Calculated properties

formula & symmetry & case & theory & result \\
\hline
tetragonal iridium dioxide & P4$_{2}$/mnm & Ir-site Os (OsIr) & r2SCAN & q$_{Bader}$(Os) 2.16 e; magnetic moment on the Os atom 0 Bohr magnetons; relaxation volume ΔV$_{rel}$ 0.2 Å^3; minimum Os-O distance 1.92 Å \\
cubic titanium mononitride & Fm$\bar{3}$m & Os interstitial ($\mathrm{Os_{i}}$) & r2SCAN & q$_{Bader}$(Os) 0.20 e; magnetic moment on the Os atom 0 Bohr magnetons; relaxation volume ΔV$_{rel}$ 25.7 Å^3; minimum Os-N distance 1.95 Å; minimum Os-Ti distance 2.13 Å \\